Q: What does r2SCAN+rVV10 give for the etch step (*Ge)2(*SiF)GeF → the surface without it + GeF2(g) (GeF2 leaving, with its neighbour's F; once the site has reacted with 1 F2) on bare (100) surface of Si0.5Ge0.5, p(2×2) reconstructed with tilted dimers (A_cell = 1.22 nm²) (remark: this method missed its lab check on barriers; for the first to leave a perfect terrace; it's only for a move to another site; one random arrangement of the alloy; other bonds change too; the saddle covers only part of the step; the saddle may be that of another motion)?
A: The forward barrier height ΔE‡ is 3.70 eV, the activation energy E_a of the reverse reaction from an intermediate is 0.68 eV and the maximum energy increase from any state to any later state along the reaction path, counting desorption is 4.68 eV.

Q: What does r2SCAN+rVV10 give for a C atom (bonded to H, O and 2 C; one of 4 alike) of intact adsorbed Ti(OiPr)4 on bare MgO(100) (coverage 0.57 per nm²)?
A: The carbon–hydrogen bond length is 1.10 Å, the carbon–oxygen bond length is 1.42 Å, the bonded C–C distance is 1.52 Å and the height above the topmost non-hydrogen atom of the adsorbate-free surface is 3.1 Å.

Task: estimate the RPBE on r2SCAN+rVV10 geometries result for a single Ag adatom on suspended single-layer 1H-MoS2 containing one S vacancy in its upper face, at 2% biaxial tension (remark: the same calculation in r2SCAN+rVV10 missed its lab check).
Answer: ΔE_min (ref. adatom on pristine sheet) -1.58 eV

Task: estimate the harmonic transition-state theory on optB88-vdW//rev-vdW-DF2 result for the reaction Ir(MeCp)(cod)* → Ir(cod)* + (MeCp)* on Ir(211) (cod: 1,5-cyclooctadiene) (remark: the same calculation in rev-vdW-DF2 missed its lab check on barriers; an adsorbate's ring lies on the surface, and has nearly left its metal).
Answer: lg(k_fwd/s⁻¹) at 200 °C 9.3, lg(k_fwd/s⁻¹) at 300 °C 9.9 and lg(k_fwd/s⁻¹) at 400 °C 10.4

Q: What does PBEsol on HSE06 geometries give for the Mg_B–O_N pair in h-BN in P63/mmc (at the measured lattice, charge -1, spin 1/2, about Cs symmetry, nucleus: Mg with 3 N at 1.92 to 2.29 Å and 1 O at 2.01 Å, part of the defect, 2.39 Å from the atom with the most spin)?
A: The ²⁵Mg nuclear quadrupole coupling constant is 15.1 MHz and the Voronoi spin population of the atom is 0.153 electrons.

Q: What does harmonic transition-state theory on rev-vdW-DF2 give for the reaction H2* → 2 H* on Ru/Si-terminated CsCl-type RuSi(110) precovered with 8.2 Cl per nm² (slab cell with a surface area of 0.97 nm²) (remark: this method missed its lab check on clean surfaces' barriers; the layer has a lower arrangement that the search missed; the surface itself rearranges; the search may have missed a lower arrangement of the layer)?
A: The log10 of the reactive sticking probability at 300 °C, assuming no blocking by the layer is -7.0.

Q: What does r2SCAN+rVV10 give for a zero-bias MIM junction of FE ZrO2(001) (Pca2_1) with Mo(110) on both sides (8 cation planes thick, bcc Mo strained to fit the film, abrupt single-domain model, polarization counted from cubic fluorite, with 1/2 O removed and 1/2 F added for each outermost cation at its top interface, polarized away from the top interface) (remark: not checked against measurements; includes any change in the interface's reconstruction)?
A: The energy change from the stoichiometric interface (relative to O2 and F2 at 0 K, uncorrected) is 0.29 eV per O replaced.

Task: estimate the r2SCAN+rVV10 result for interstitial Ti in 1T-HfS2 in P-3m1.
Answer: Q_Bader(Ti), q = +3 1.77 e, Q_Bader(Ti), q = +2 1.59 e and Q_Bader(Ti), q = +1 1.53 e

Task: estimate the PBE0-D3(BJ)/SMD//B3LYP-D4 result for germanium-silicon bond oxidation by an aqueous etchant of H2O2 plus HF in the GeH2(OH)-SiH3 cluster used to model SiGe (nonconcerted oxidation, 3 additional explicit H₂O, 1 M preformed etchant complex) (remark: this method missed its lab check; ωB97M-V's barriers for Ge and SiGe are far above those from measured etch rates).
Answer: activation free energy at 25 °C (largest rise from the reactants or any earlier minimum) 79.7 kJ mol⁻¹ and log10 of the pseudo-first-order Eyring rate constant per bond in s⁻¹ at 25 °C and 1 mol/L preassociated etchant -1.2

Task: estimate the r²SCAN result for a Ga atom (bonded to 4 O; 3.88 Å from the defect) at interstitial H (charge -1; as a hydroxyl; nearest metals Ga at 2.2 Å, Ga at 2.2 Å, Zn at 2.4 Å, Ga at 2.9 Å and Ga at 3.1 Å) in amorphous ternary oxide containing gallium and zinc in a mole ratio of 2 to 1 (remark: such values missed their lab check; a learned potential made the glass; metals trap two of the electrons).
Answer: NQCC C_Q for Ga-71 -11.8 MHz and EFG asymmetry parameter η 0.25

Q: What does HSE give for the Pt_i defect in 4H-SiC (4H stacking, Q = +1, electron spin 1/2, roughly C1 defect geometry)?
A: The total net spin on carbon atoms is 0.72 electrons, the total net spin on platinum atoms is 0.15 electrons and the total net spin on silicon atoms is 0.12 electrons.

Task: estimate the HSE result for the Ar_i defect in Aurivillius-phase SrBi2Ta2O9 in Cmc21.
Answer: distance between Ar and its nearest neighbor O in the 0 charge state 2.64 Å

Q: What does r²SCAN give for an added Pt atom in TaN in P-62m (N-site kick-out, with the displaced N kept in the cell)?
A: The QTAIM atomic charge q(Pt) is -1.21 e, the μ(Pt) is 0 μB, the V_rel is 22.0 Å3, the d_min(Pt-N) is 2.15 Å and the d_min(Pt-Ta) is 2.35 Å.

Q: What does r²SCAN give for an O vacancy near the interface of SiO2 on Si(001) (model 3) (0.4 Å into the amorphous SiO2 from interface 1, at a site bonded to 2 Si) (remark: one site in one model; a metastable level in HSE06; the same calculation in HSE06 missed its lab check)?
A: The thermodynamic charge-state transition energy (+2/+1) from the top of the silicon valence band is 0.01 eV.

Task: estimate the r2SCAN with semicore states result for an O atom (bonded to 2 Ga and 1 Zn at 1.83 to 1.95 Å) in amorphous In-Ga-Zn oxide (In:Ga:Zn = 1:2:1) (defect-free, quenched sample 5) (remark: such values missed their lab check; a learned potential made the glass).
Answer: ¹⁷O NMR quadrupolar coupling parameter C_Q 4.68 MHz

Q: What does r²SCAN give for an O atom (bonded to 2 In, 1 Ga and 1 Zn; 3.73 Å from the defect) at an O vacancy (charge +2; the missing O was bonded to 1 In, 2 Ga and 1 Zn; nearest metals In at 1.9 Å, Ga at 2.2 Å, Zn at 2.2 Å, Ga at 2.3 Å and Zn at 2.9 Å) in amorphous 2:1:1 indium-gallium-zinc oxide (remark: not checked against measurements; a learned potential made the glass; without the cell's charged background, about 0.2 eV higher per unit of positive charge; with the core hole its sign may differ)?
A: The initial-state contribution to the O 1s binding energy shift from the average over O atoms in the defect-free film is 0.21 eV and the ΔE_B(O 1s, initial state) with respect to the same site in the defect-free cell is -0.29 eV.